Compound & Symmetry & System & Functional & Remark & Classical thermal barrier for hole capture from the 1D configuration-coordinate model, starting charge state +1 [eV] & Marcus barrier height for hole trapping at the defect with charge +1 [eV] \\
\hline
monoclinic HfO2 & P21/c & Ni on Hf's site, net spin 2 μB at charge +2 and 1 μB at charge +1 & HISS & the same atoms are lower as another defect; the host also self-traps holes; such barriers missed their lab check, and real ones can be far lower & 0.05 & 0.05 \\